Compound  Space group  Theory  Remark  Energy of mixing from In4AlAsSb4 and Ga4AlAsSb4 in the R3m structure [meV/atom]
In3GaAlAsSb4  Pm  DFT-PBEsol  -  12.27
ordered In0.3Ga0.5Al0.2As0.2Sb0.8  Pm  DFT (LDA)  doubtful: it includes the strain energy of another functional's geometry  19.26